First-principles data

RuLa<sub>2</sub>Se [P4mm, #99] | r²SCAN+rVV10 | Fermi-level DOS projected onto La 5d orbitals (per eV per La atom) 0.19 | Fermi-level DOS projected onto La 4f orbitals (per eV per La atom) 0.028 | Fermi-level DOS projected onto Ru 4d orbitals (per eV per Ru atom) 0.15 | Fermi-level DOS projected onto Se 4p orbitals (per eV per Se atom) 0.009
MgNi9Al2 [P4/mmm] | r2SCAN | closest Ni–Al contact distance 2.48 Å | first-neighbor distance r(Ni–Ni) 2.48 Å | closest Mg–Ni contact distance 2.52 Å
ThGa<sub>2</sub>Br<sub>6</sub> [Pnnm, #58] | r²SCAN with spin–orbit coupling | spin-orbit-induced spin splitting in the valence band 0.00 meV | α (VB spin splitting) 0.00 eV Å | conduction-electron spin splitting 0.00 meV | SOC-induced spin-splitting parameter α (conduction band) 0.00 eV Å
Y5Pd4Cu [P4/mmm] | r2SCAN | volume-normalised absorption cross-section of a small spherical particle in water over 400–700 nm 33 μm²/μm³ | volume-normalised absorption cross-section of a small spherical particle in water over 700–1350 nm 7.7 μm²/μm³
VOBr [Pmmn, #59] | r²SCAN+U+rVV10 | bulk modulus B 44 GPa
Fe3PdAs4 [Pm] | r2SCAN | Fe 3d orbital occupancy per atom 6.8 | occupied Fe 3d band center relative to the Fermi level -2.66 eV | Pd 4d orbital occupancy per atom 9.1 | occupied Pd 4d band center relative to the Fermi level -4.06 eV | As 4s orbital occupancy per atom 1.7 | occupied As 4s band center relative to the Fermi level -11.89 eV
RuZn2Al [Immm] | r2SCAN | average Ru Bader charge -1.75 e | average Zn Bader charge 0.00 e | average Al Bader charge 1.76 e
Pd<sub>2</sub>RhSb<sub>6</sub> [P-31m, #162] | r2SCAN | avg. Bader vol. (Rh) 21.2 Å^3 | avg. Bader vol. (Pd) 19.4 Å^3 | avg. Bader vol. (Sb) 25.2 Å^3
Pb<sub>2</sub>BaTeO<sub>6</sub> [P2<sub>1</sub>/c, #14] | r2SCAN | zz component of the Ba electric-field-gradient tensor in its principal axis system -19.1 ×10²¹ V/m² | Ba-site field-gradient asymmetry parameter 0.39 | absolute value of the nuclear quadrupole coupling constant of barium 109 MHz | highest Ba NQR frequency 55.9 MHz | zz component of the Pb electric-field-gradient tensor in its principal axis system -26.4 ×10²¹ V/m² | Pb-site field-gradient asymmetry parameter 0.58
C<sub>14</sub>H<sub>8</sub>Cl<sub>2</sub>N<sub>2</sub>O [P-1, #2] | r²SCAN+rVV10 | zz component of the O electric-field-gradient tensor in its principal axis system 16.8 ×10²¹ V/m² | O-site field-gradient asymmetry parameter 0.20 | absolute value of the nuclear quadrupole coupling constant of oxygen 10.4 MHz | highest O NQR frequency 3.09 MHz
USr<sub>3</sub>S<sub>7</sub> [Imm2, #44] | r²SCAN+rVV10 | m<sub>e</sub>* 5.00 m_0
Ce<sub>2</sub>CaTe<sub>4</sub> [I-42d, #122] | r²SCAN+rVV10 | closest Ca–Te contact distance 3.18 Å | closest Ce–Te contact distance 3.21 Å